the gas-phase dissociation InCl2I → InCl2 + I | PBE0-D3(BJ)//ωB97X-D3(BJ) (remark: not checked against measurements) | dissociation energy at 0 K 2.60 eV